Calculated properties

compound & space group & case & method & substitution energy [eV] \\
\hline
Pt2Cu5Ge & Pbam & Ag incorporated on the Pt sublattice, 1 out of 8 & PBEsol & 1.15 \\